First-principles data

| Crystal | Case | Functional | Remark | Gibbs free energy barrier at 160 °C (largest rise from the reactants or any preceding minimum) [kJ mol⁻¹] | Decadic logarithm of the Eyring–Polanyi rate per bond in s⁻¹ at 160 °C with etchant at 1 mol dm⁻³ |
|---|---|---|---|---|---|
| Si-N cleavage reaction in the SiN_x wet etch by aqueous H3PO4 (model cluster Si(NH2)2F-NHSiH3) | 6 extra explicit H2O, [etchant] = 1 M, associative pathway | ωB97M-V/SMD//B3LYP-D4 | this method missed its lab check; the change with temperature is unreliable; probably overstates the barrier, as another protonated group would leave first; ωB97M-V's Si-N barriers are far below those from measured etch rates | 39.3 | 8.2 |